DFT results

Formula; System; Functional; Remark; Shortest oxygen–aluminum distance, from the molecule to the surface [Å]; Shortest hydrogen–oxygen distance, from the molecule to the surface [Å]; Maximum O-H bond elongation upon adsorption [%]; net Bader charge on the adsorbed molecule [e]
amorphous Al₂O₃ with 7.2 OH/nm²; acetic acid adsorbed, 1.11 nm² surface unit cell; r2SCAN+rVV10; "includes a surface proton's move; one patch of a glass that a learned potential made; the slab has a lower form"; 1.88; 1.40; 12; -0.08